First-principles data

Al₂O₃ (aluminum oxide) (Pnnm, #58) | DFT-PBEsol | m_e* 0.44 m_0
SSeTeZn₃ (P3m1, #156), under biaxial strain of +0.75% in the (0001) plane | GLLB-SC | m_e* 0.13 m_0
AuBiNF (P3m1) | DFT-r2SCAN | m_e* 0.44 m_0
GeO₆SrTi₂ (P4/mmm, #123) | DFT-PBEsol (remark: doubtful) | m_e* 0.57 m_0
InGa5N6 (Cm), +3% uniaxial strain along [001] | DFT (LDA) | m_e* 0.14 m_0
2H-S₂W (P6₃/mmc, #194), under biaxial strain of +3% in the (0001) plane | r²SCAN+rVV10 | m_e* 0.40 m_0
SSe₂Te₂Zn₅ (Imm2, #44), under uniaxial strain of -0.8% in the [100] direction | DFT (LDA) | m_e* 0.08 m_0
Cd2SSe (R3m), +0.5% biaxial strain in the (0001) plane | PBE+D3 | m_e* 0.08 m_0
HfS₂Se₂Zr (P3m1, #156), (0001)-plane biaxial strain: +2.4%, cell clamped out of plane | PBE+D3(BJ) | m_e* 0.63 m_0
SnGe3S4 (Pm) | DFT (LDA) (remark: doubtful) | m_e* 0.24 m_0
SnGeSi2S8 (P3) | DFT-PBE | m_e* 0.28 m_0
GaAl2B2N5 (R3m) | optB88-vdW | m_e* 0.42 m_0
PbCdTe₂ (lead cadmium telluride) (R3m, #160) | optB88-vdW | m_e* 0.32 m_0
Ge₂SbScTe₅ (P3m1, #156) | rev-vdW-DF2 | m_e* 0.26 m_0
Al3Ga3As4P2 (Cm) | DFT-PBE | m_e* 0.10 m_0
SrCaHf₂O₆ (strontium calcium hafnium oxide) (P4mm, #99) | DFT-r2SCAN | m_e* 0.61 m_0
10H-CSi (P3m1, #156) | GFN1-xTB (tight binding) | m_e* 0.60 m_0; vs measured: CSi (phase not stated): electron mass = 0.6 m_e (mean value)
GeN₂OSi (P2₁, #4), under biaxial strain of -3% in the (100) plane | DFT-PBEsol | m_e* 0.53 m_0
rock-salt AgCl (Fm-3m), +1% biaxial strain in the (001) plane | PBEsol+D3(BJ) | m_e* 0.25 m_0; vs measured: unstrained AgCl (Fm-3m): electron mass = 0.431 m_e (polaron mass, cyclotron resonance)
PbZnO₂ (lead zinc oxide) (P4/nmm, #129), under biaxial strain of +3% in the (001) plane | DFT-PBEsol (remark: doubtful: the gap is so narrow that the bands may be inverted) | m_e* 0.24 m_0
SnC (P63mc), -3% uniaxial strain along [1-100] | WC | m_e* 0.09 m_0
YSc₂InN₄ (yttrium scandium indium nitride) (P2/m, #10) | DFT-PBEsol | m_e* 0.26 m_0
Mg3Hf2O7 (Cmc21), +3% biaxial strain in the (001) plane | DFT-PBEsol | m_e* 0.39 m_0
Ta2O5 (Cm), +0.75% shear strain between [001] and [010] | LAK | m_e* 2.58 m_0
As₂Ga₅P₂Sb (Imm2, #44) | WC | m_e* 0.05 m_0
Ga₂S₂Te (I4₁md, #109) | DFT (LDA) (remark: doubtful) | m_e* 0.39 m_0
GeO₃Zr (Amm2, #38), in the GeSnO₃ lattice | DFT-PBEsol | m_e* 0.50 m_0
GaAl₃N₄ (gallium aluminum nitride) (Pm, #6), (010)-plane biaxial strain: +2%, cell clamped out of plane | PBE+D4 | m_e* 0.26 m_0
Mg₅Se₂Te₃ (C2/m, #12) | DFT-PBEsol (remark: doubtful) | m_e* 0.24 m_0
MgZn₃O₄ (magnesium zinc oxide) (P4̄3m, #215) | vdW-DF2 | m_e* 0.22 m_0
Al₂AsP (Ima2, #46) | revPBE | m_e* 0.31 m_0
YGa3InN5 (Imm2) | SCAN | m_e* 0.37 m_0